Simulation summary

[r2SCAN+rVV10] a shorted capacitor of wurtzite Al0.67Sc0.33N (0001) between Mo(110) electrodes, 8 cation planes thick, ordered alloy with zigzag chains of the rarer cation, bcc Mo strained to fit the film, abrupt single-domain model, with Pt in place of the metal of the electrode's first plane at its top interface, polarized toward the top interface, at the interface that the polarization points away from (remark: not checked against measurements; an electrode reconstructed): areal density of contacts from the film's Sc to the electrode's Mo = 14.5 per nm², shortest length of contacts from the film's Sc to the electrode's Mo = 2.75 Å, mean length of contacts from the film's Sc to the electrode's Mo = 3.24 Å